1. 4H-SiC in P63mc, B on C's site next to Mg on Si's site, on the quasi-cubic site of C and the quasi-cubic site of Si, net spin 1 μB at charge -2 and 0 μB at charge -3: DD-r2SCAN (remark: the pair isn't bound at some charges; such barriers missed their lab check, and real ones can be far lower) height of the crossing point above the initial-state minimum in the configuration coordinate diagram, electron capture at q = -2 0.01 eV, ΔEb for e⁻ capture (Marcus), initial charge state -2 0.01 eV
2. bare Co(0001) slab, Cl atom (bonded to 3 Co of the surface; one of 3 alike) of reacted InCl3 (split into In (on Co) and 3 × Cl (on Co)), coverage 1.19 per nm²: RPBE ΔSCF on r2SCAN+rVV10 geometries (remark: not checked against measurements; other products may be lower) Cl 2p3/2 BE shift (after adding the work function of the surface without adsorbates, reference: Cl attached to In in InCl3 vapor) -2.29 eV
3. bare molybdenum (110) substrate, band of the bend of CH bonded to two C and two Mo (mixed with the C-C stretch of CH bonded to two C and two Mo; the 3rd highest in wavenumber of 7 such; 2 modes per cell) at the reacting site before the step C5H5* → C5H4* + H* (earlier: Cp is adsorbed alone), 1.1 nm² cell: r2SCAN+rVV10 (remark: not checked against measurements) absolute IR intensity A per cell (E-field perpendicular to the surface) 0.2 km/mol
4. cubic Al3Sc in #221, Sc-site Re, rich limits set by the pure elements or spontaneous vacancies, ignoring other compounds: PBEsol on r2SCAN geometries (remark: not checked against measurements) defect formation energy of dissolved Re, Al-rich chemical potentials, bulk Re reference 0.73 eV, defect formation energy of dissolved Re, Sc-rich chemical potentials, bulk Re reference 2.63 eV